HISS run on TiRu5Si4 (space group P4/mmm, No. 123), (101) face, film thickness 8.6 Å finished: density of states within about 0.2 eV of the Fermi energy = 0.285 states/eV per atom
HSE run on Sr2Pd (space group I4/mcm, No. 140), (100) face, film thickness 14.9 Å (remark: doubtful) finished: density of states within about 0.2 eV of the Fermi energy = 0.359 states/eV per atom
optB86b-vdW run on NbNiCuAl (space group F-43m, No. 216), (110) face, film thickness 10.6 Å finished: density of states within about 0.2 eV of the Fermi energy = 0.526 states/eV per atom
GGA-PBEsol run on ZrTiN (space group Pmmn, No. 59), (010) face, film thickness 10.3 Å finished: density of states within about 0.2 eV of the Fermi energy = 0.752 states/eV per atom
r²SCAN run on HfTiSe3Te (space group Pm, No. 6) finished: density of states within about 0.2 eV of the Fermi energy = 0.200 states/eV per atom
HSE run on Ir8Ni (space group I4/mmm, No. 139) finished: density of states within about 0.2 eV of the Fermi energy = 0.826 states/eV per atom
LDA run on Y3MnAl3Si2 (space group P-62m, No. 189), (10-10) face, film thickness 17.7 Å (remark: not the ground state) finished: density of states within about 0.2 eV of the Fermi energy = 0.670 states/eV per atom, spin polarization P close to the Fermi level = -48.85 %, maximum local spin moment = 2.252 μ_B
GGA-PBEsol run on SmCoSb2 (space group P4/nmm, No. 129), (100) face, film thickness 6.4 Å finished: density of states within about 0.2 eV of the Fermi energy = 2.867 states/eV per atom, spin polarization P close to the Fermi level = 79.08 %, maximum local spin moment = 5.618 μ_B
HSEsol run on MgY4Zn2Al (space group R-3m, No. 166), (10-10) face, film thickness 5.9 Å finished: density of states within about 0.2 eV of the Fermi energy = 0.806 states/eV per atom
PBEsol+SOC run on PuRu (space group Pm-3m, No. 221), (110) face, film thickness 7.0 Å (remark: doubtful) finished: density of states within about 0.2 eV of the Fermi energy = 2.720 states/eV per atom, maximum local spin moment = 4.668 μ_B, magnitude of the largest atomic orbital magnetic moment = 2.328 μ_B
r2SCAN+D3(BJ) run on HfVS2Se2 (space group Cm, No. 8) finished: density of states within about 0.2 eV of the Fermi energy = 0.289 states/eV per atom, spin polarization P close to the Fermi level = 67.63 %, maximum local spin moment = 1.339 μ_B
r²SCAN run on Mg2In7 (space group P-31m, No. 162) (remark: doubtful) finished: density of states within about 0.2 eV of the Fermi energy = 0.320 states/eV per atom
GGA-PBEsol run on VW2Si6 (space group Immm, No. 71), (010) face, film thickness 15.6 Å finished: density of states within about 0.2 eV of the Fermi energy = 0.547 states/eV per atom
r²SCAN run on TaNiCu (space group P-6m2, No. 187), (11-20) face, film thickness 8.3 Å finished: density of states within about 0.2 eV of the Fermi energy = 0.897 states/eV per atom
r²SCAN run on Ti4CuZn, (110)-cut slab, thickness t ≈ 10 Å finished: density of states within about 0.2 eV of the Fermi energy = 1.160 states/eV per atom
N12 run on Zr4Co (space group Ibam, No. 72) finished: density of states within about 0.2 eV of the Fermi energy = 1.377 states/eV per atom
rev-vdW-DF2 run on NbRu3 (space group P63/mmc), (0001) surface, 8.7 Å film finished: density of states within about 0.2 eV of the Fermi energy = 0.975 states/eV per atom
HSE run on Y2PdAg (space group P4/mmm, No. 123), (110) face, film thickness 19.8 Å (remark: doubtful) finished: density of states within about 0.2 eV of the Fermi energy = 0.578 states/eV per atom
TASK run on MgAlB4 (space group P6/mmm, No. 191), (11-20) face, film thickness 6.1 Å finished: density of states within about 0.2 eV of the Fermi energy = 0.273 states/eV per atom
GAM run on BaYIn2 (space group P4/mmm, No. 123), (110) face, film thickness 5.5 Å finished: density of states within about 0.2 eV of the Fermi energy = 1.011 states/eV per atom
HSEsol+SOC run on Ti4IrRh (space group P4/mmm, No. 123) finished: density of states within about 0.2 eV of the Fermi energy = 0.307 states/eV per atom
SOGGA run on WPd5Cu4 (space group P4/mmm), (110) surface, 7.9 Å film finished: density of states within about 0.2 eV of the Fermi energy = 0.788 states/eV per atom
HSE run on Ti4GaC2S (space group P-6m2), (11-20) surface, 6.2 Å film finished: density of states within about 0.2 eV of the Fermi energy = 0.291 states/eV per atom
r²SCAN run on BaNi2Ga2 (space group I4/mmm, No. 139), (100) face, film thickness 10.4 Å finished: density of states within about 0.2 eV of the Fermi energy = 0.653 states/eV per atom
HISS run on NiV2Se4 (space group C2/m, No. 12), (010) face, film thickness 6.7 Å finished: density of states within about 0.2 eV of the Fermi energy = 0.172 states/eV per atom
r²SCAN run on Co3Si (space group Cmcm, No. 63), (110) face, film thickness 14.2 Å finished: density of states within about 0.2 eV of the Fermi energy = 0.538 states/eV per atom, spin polarization P close to the Fermi level = -31.50 %, maximum local spin moment = 1.920 μ_B
GGA-PBEsol run on IrRhAl2 (space group Fm-3m, No. 225), (110) face, film thickness 10.5 Å finished: density of states within about 0.2 eV of the Fermi energy = 0.401 states/eV per atom
HSE run on TaNb2W2Mo (space group Cmmm, No. 65) finished: density of states within about 0.2 eV of the Fermi energy = 0.617 states/eV per atom
r²SCAN run on Sc2Cu2In (space group P4/mbm, No. 127), (100) face, film thickness 3.6 Å finished: density of states within about 0.2 eV of the Fermi energy = 1.031 states/eV per atom
GGA-PBEsol run on Sc4AuGa3 (space group P4/mmm, No. 123), (110) face, film thickness 9.4 Å finished: density of states within about 0.2 eV of the Fermi energy = 0.869 states/eV per atom
HSE run on CoAg3Cu2 (space group C2/m), (100) surface, 16.4 Å film finished: density of states within about 0.2 eV of the Fermi energy = 0.256 states/eV per atom, spin polarization P close to the Fermi level = -7.99 %, maximum local spin moment = 2.005 μ_B
HSE run on LaPdAuGe2, (100) film, about 9 Å thick (on the ordered crystal's own axes), with Cd for the outermost Au (remark: doubtful) finished: density of states within about 0.2 eV of the Fermi energy = 0.394 states/eV per atom